Computed values

When the yttrium scandium copper oxide YScCu2O4 in P-3m1 (biaxial ε∥ = -2.4%, (0001) plane) is calculated with DFT-r2SCAN (remark: doubtful), the hole mass (harmonic mean over directions) is 1.621 m_e.
When C6H14F2N2O10Sn2 in P-1 (at 3 GPa) is calculated with TASK (remark: doubtful), the hole mass (harmonic mean over directions) is 2.150 m_e.